First-principles data

At the DFT-r2SCAN level, In2Sn5V3 (Amm2, orthorhombic) shows a formation energy of 0.0 eV/atom.
At the DFT-r2SCAN level, SrY2BiSe6 (Pc) shows a volume of 28 Å³/atom.
According to DFT (LDA), ZrTiVMn3 (P63mc) has a shear modulus of 36 GPa and a Young's modulus of 102 GPa.
According to r2SCAN+U, Ni2O4Pt (Pbam, orthorhombic) has a shear modulus of 88 GPa and a Young's modulus of 227 GPa.
According to DFT-r2SCAN, the (120) surface of WFe2CoP2 (Pmn21) has a work function of 4.6 eV.
At the DFT-r2SCAN level, Fe2S8SiZn3 (P21, monoclinic) shows a formation energy of -0.7 eV/atom.
At the DFT-r2SCAN level, O4RuSi (Cmcm, orthorhombic) shows a magnetic moment of 0.0 μB/atom.
At the PBEsol against the same mixture relaxed again level, Co3Ti (I4/mmm, tetragonal) (compare: mixture) shows an energy in PBEsol above the mixture of its competing phases of -10 meV per atom.
According to DFT-r2SCAN, O5ScTiY (Pbam, orthorhombic) has a formation energy of -3.6 eV/atom.
According to DFT-r2SCAN, Ca2CuFeO3S (P4/nmm, tetragonal) has a gain of a spin spiral over the lowest collinear order of 0.0 meV per magnetic atom, a share of a twist's cost that competing couplings take away of 100 %, an angle from collinear of the spiral's nearest spins that turn of 0.00 ° and a twist of the spin spiral of 0 ° per nm.
According to DFT-r2SCAN, Cm2Zr2O7 (Fd-3m, cubic) has a density of 8.62 g/cm³.
At the r2SCAN+rVV10 level, YCr2As3 (Cmcm) shows a largest atomic moment of 2.83 μB, a magnetisation of 0.03 T, a size of the spin polarisation at Fermi level of 66 % and a lead of parallel spins over the best other order of -118 meV per magnetic atom.